Computed values

- cubic indium oxide, zinc substitutional on indium, charge 0, spin 1/2, on the In site with 6 O at a mean 2.19 Å, about C2 symmetry, nucleus: O with 4 In at 2.18 to 2.26 Å, 2.92 Å from the atom with the most spin, mean of 2 alike: r2SCAN on HSE06 geometries (remark: a lower, rearranged state exists; in a test radical the isotropic part was over 25% off the all-electron value) isotropic ¹⁷O hyperfine coupling a -2.71 MHz, axial ¹⁷O hyperfine coupling b (A∥ = a + 2b) -5.42 MHz